Computed values

wurtzite ZnO [P63mc], Ba on Zn's site, neutral; hybrid DFT (HSE06); Ba-O bond length (3 nearest O atoms) 2.40 Å; harmonic barium–oxygen stretch constant for the 3 closest oxygen atoms 6.5 eV/Å²; Ba–O distance (4th nearest O atom) 2.46 Å; bond-stretching force constant k between Ba and its 4th closest O atom 4.9 eV/Å²